DFT results

We ran HSE06 with spin-orbit coupling on SrPt4As6 (space group C2/c, #15) and found that its theoretical energy gap is 0.49 eV. We ran r²SCAN+rVV10, against HSE06's band edges on Pd on the Mg site (Pd_Mg) in Mg3Se2S (space group Cc, #9) and found that its donor level below the CBM is 3.07 eV, its acceptor CTL w.r.t. VBM is 2.25 eV and its ionization energy of the deepest defect level, measured from the nearer band edge is 1.60 eV. When BaAl2O(BO3)2 (space group R32, #155) is calculated with r²SCAN+rVV10, the net spin moment is 0.00 μB per atom. We ran HSE06 hybrid DFT on Sr3CaSn4O12 (space group Pm, #6) and found that its ΔE_f is -2.27 eV atom⁻¹. We ran r2SCAN meta-GGA on the (102) surface of Fe3AlSi2 (space group P4/mmm, #123) (spin polarization neglected) and found that its surface energy is 2.76 J/m^2. When Y2Rh3Sn5 (space group Cmc2_1, #36) is calculated with DFT (PBEsol), the shear modulus is 46 GPa and the elastic modulus is 121 GPa. We ran a search for surface states (r²SCAN+rVV10) on Ag2BeSiTe4 (space group I-4, #82) (face: (0 0 1)) and found that its theoretical combined extension of occupied and unoccupied surface states into the gap is 0.20 eV, its theoretical band gap narrowing due to occupied surface states is 0.20 eV and its theoretical extent of unoccupied surface states into the band gap is 0.00 eV. We ran r2SCAN meta-GGA on Rh7Al (space group Fm-3m, #225) and found that its density ρ is 11.35 g cm⁻³, its decomposition energy (negative if stable) is 8 meV/atom, its cohesive energy E_c is 5.49 eV atom⁻¹ and its Fermi-level density of states is 0.88 per eV per atom.